DFT results

Compound; Space group; Theory; Energy of formation [eV per atom]
TiCd intermetallic; P4/mmm, No. 123; DFT-r2SCAN; -0.05
CuTe2Cl; P21212, No. 18; r²SCAN+rVV10; -0.35
Cs2RbTlBr6; Fm-3m; HSEsol; -1.39
zinc-blende BeTe; -; r²SCAN+rVV10; -0.46